DFT results

Ag (Fm-3m), jump of one solute Cu atom into a neighboring Ag vacancy, 2.9 Å jump with fractional vector 0, 0.5, 0.5 by LAK + a wind-force scattering model (remark: the same calculation in r2SCAN missed its lab check) => electron-wind parameter K = ρZ_wind for I ∥ jump vector, counted negative when the wind drives the atom along the electron flow -117 uOhm cm
orthorhombic Si2 Zr1 (No. 63), single Zr self-diffusion hop by the vacancy mechanism, 3.67 Å hop along (0, 0, -1) in fractional coordinates by r²SCAN + a wind-force scattering model (remark: this method missed its lab check; its sign is often wrong in transition metals) => electron-wind parameter K = ρZ_wind for I ∥ jump vector, counted negative when the wind drives the atom along the electron flow -271 uOhm cm
W (Im-3m), jump of one solute Ru atom into a neighboring W vacancy, 2.74 Å jump with fractional vector 0.5, 0.5, 0.5 by RPBE + a wind-force scattering model (remark: the same calculation in r2SCAN missed its lab check; its sign is often wrong in transition metals) => electron-wind parameter K = ρZ_wind for I ∥ jump vector, counted negative when the wind drives the atom along the electron flow -342 uOhm cm
cubic Rh (No. 225), Ta solute–vacancy exchange jump into a neighboring Rh site, 2.69 Å hop along (0, 0.5, 0.5) in fractional coordinates by PBEsol + a wind-force scattering model (remark: the same calculation in r2SCAN missed its lab check; its sign is often wrong in transition metals) => electron-wind parameter K = ρZ_wind for I ∥ jump vector, counted negative when the wind drives the atom along the electron flow 100 uOhm cm
Al5Mo (R-3c), jump of one host Al atom into a neighboring Al vacancy, 2.83 Å jump with fractional vector -0.33, -0.67, 0, from the 12c Al site to an equivalent one by RPBE + a wind-force scattering model (remark: the same calculation in r2SCAN missed its lab check; its sign is often wrong in transition metals) => electron-wind parameter K = ρZ_wind for I ∥ jump vector, counted negative when the wind drives the atom along the electron flow -57 uOhm cm
orthorhombic Al6 Re1 (No. 63), single Al self-diffusion hop by the vacancy mechanism, Al(8e) → equivalent Al(8e), d = 2.66 Å, jump vector (0.35, 0, 0) in units of a, b, c by r²SCAN + a wind-force scattering model (remark: this method missed its lab check; its sign is often wrong in transition metals) => electron-wind parameter K = ρZ_wind for I ∥ jump vector, counted negative when the wind drives the atom along the electron flow 57 uOhm cm
orthorhombic Hf1 Si1 (No. 62), single Hf self-diffusion hop by the vacancy mechanism, 3.38 Å hop along (0.15, 0.5, 0.5) in fractional coordinates by r²SCAN + a wind-force scattering model (remark: this method missed its lab check; its sign is often wrong in transition metals) => electron-wind parameter K = ρZ_wind for I ∥ jump vector, counted negative when the wind drives the atom along the electron flow -107 uOhm cm, electron-wind coefficient K = Z*_wind ρ for current along b (negative for a push along the electron flow) -136 uOhm cm, electron-wind coefficient K = Z*_wind ρ for current along c (negative for a push along the electron flow) -58 uOhm cm
Al3Zr (I4/mmm), jump of one host Al atom into a neighboring Al vacancy, 2.83 Å jump with fractional vector -0.5, -0.5, 0, from the 4c Al site to an equivalent one, D023 structure by PBEsol + a wind-force scattering model (remark: the same calculation in r2SCAN missed its lab check; the calculated sign isn't robust; its sign is often wrong in transition metals) => electron-wind parameter K = ρZ_wind for I ∥ jump vector, counted negative when the wind drives the atom along the electron flow -7 uOhm cm
monoclinic Al1 Cu1 (No. 12), single Al self-diffusion hop by the vacancy mechanism, 2.85 Å hop, Δr = (0.19, -0.5, 0.08) in fractional coordinates of the cell with β = 125°, from the Al 4i site (NN Cu, 2.43 Å) to a symmetry-equivalent site by PBEsol + a wind-force scattering model (remark: the same calculation in r2SCAN missed its lab check) => electron-wind parameter K = ρZ_wind for I ∥ jump vector, counted negative when the wind drives the atom along the electron flow -78 uOhm cm
tetragonal Pt2 Si1 (No. 139), single Pt self-diffusion hop by the vacancy mechanism, 2.98 Å hop along (0, 0, -0.5) in fractional coordinates by LAK + a wind-force scattering model (remark: the same calculation in r2SCAN missed its lab check; the scattering model may not suit this case; the calculated sign isn't robust; its sign is often wrong in transition metals; the jump passes through an intermediate minimum) => electron-wind parameter K = ρZ_wind for I ∥ jump vector, counted negative when the wind drives the atom along the electron flow 18 uOhm cm
cubic Al3 Lu1 (No. 221), single Lu self-diffusion hop by the vacancy mechanism, 4.16 Å hop along (1, 0, 0) in fractional coordinates by r²SCAN + a wind-force scattering model (remark: this method missed its lab check; another atom leaves its site on the way; its sign is often wrong in transition metals) => electron-wind parameter K = ρZ_wind for I ∥ jump vector, counted negative when the wind drives the atom along the electron flow -221 uOhm cm
cubic Al (No. 225), Mn solute–vacancy exchange jump into a neighboring Al site, 2.83 Å hop along (0, 0.5, 0.5) in fractional coordinates by PBEsol + a wind-force scattering model (remark: the same calculation in r2SCAN missed its lab check; the functionals differ widely) => electron-wind parameter K = ρZ_wind for I ∥ jump vector, counted negative when the wind drives the atom along the electron flow -375 uOhm cm
TiSi (Pnma), jump of one host Ti atom into a neighboring Ti vacancy, 3.23 Å jump with fractional vector 0.15, 0.5, 0.5 by PBEsol + a wind-force scattering model (remark: the same calculation in r2SCAN missed its lab check; may be far off, as the crystal has few carriers; its sign is often wrong in transition metals) => electron-wind parameter K = ρZ_wind for I ∥ jump vector, counted negative when the wind drives the atom along the electron flow -128 uOhm cm
orthorhombic Si2 Ti1 (No. 63), single Si self-diffusion hop by the vacancy mechanism, 2.38 Å hop between symmetry-equivalent Si sites (Wyckoff 4c, shortest bond Si–Si 2.38 Å), jump vector (0, 0.12, 0.5) in fractional coordinates by PBEsol + a wind-force scattering model (remark: the same calculation in r2SCAN missed its lab check; the scattering model may not suit this case; its sign is often wrong in transition metals) => electron-wind parameter K = ρZ_wind for I ∥ jump vector, counted negative when the wind drives the atom along the electron flow 37 uOhm cm
orthorhombic Ni1 Si1 (No. 62), single Ni self-diffusion hop by the vacancy mechanism, 2.69 Å hop along (-0.02, -0.5, -0.38) in fractional coordinates by PBEsol + a wind-force scattering model (remark: the same calculation in r2SCAN missed its lab check; its sign is often wrong in transition metals) => electron-wind parameter K = ρZ_wind for I ∥ jump vector, counted negative when the wind drives the atom along the electron flow -184 uOhm cm
W5Si3 (I4/mcm), jump of one host W atom into a neighboring W vacancy, 2.87 Å jump with fractional vector 0.15, 0, -0.5, from the 16k W site to an equivalent one by LAK + a wind-force scattering model (remark: the same calculation in r2SCAN missed its lab check; its sign is often wrong in transition metals) => electron-wind parameter K = ρZ_wind for I ∥ jump vector, counted negative when the wind drives the atom along the electron flow -262 uOhm cm
trigonal Al3 Ni2 (No. 164), single Ni self-diffusion hop by the vacancy mechanism, 2.72 Å hop along (0.33, 0.67, -0.29) in fractional coordinates by r²SCAN + a wind-force scattering model (remark: this method missed its lab check; its sign is often wrong in transition metals) => electron-wind parameter K = ρZ_wind for I ∥ jump vector, counted negative when the wind drives the atom along the electron flow -371 uOhm cm, electron-wind coefficient K = Z*_wind ρ for current along c (negative for a push along the electron flow) -489 uOhm cm, K (Z_wind × ρ, electron wind), j ⊥ c, negative in the direction of electron flow -326 uOhm cm